Calculated properties

| Formula | Case | Functional | Remark | EB(Si 2p3/2) (adsorbate-free surface E_vac = 0, calibrated to one experimental line) [eV] | Si 2p3/2 chemical shift referenced to the substrate's own Si 2p3/2 line [eV] |
|---|---|---|---|---|---|
| bare Si(100), with buckled dimers (p(2×2)) | surface Si atom (bonded to 3 Si, and to Cl of the adsorbate; 0.4 Å below the adsorbate-free surface's top heavy atom) beside intact adsorbed AlMe2Cl, coverage 0.85 per nm² | PBEsol ΔSCF on r2SCAN+rVV10 geometries | its lab check passed, but had no case like this; partly dissociated, with a bond stretched by over 18%; at best metastable, as a reacted form is lower | 105.09 | 0.75 |